r2SCAN run on Zr2Co2In [P4/mbm], (310) surface finished: specific surface energy = 1.82 J m⁻²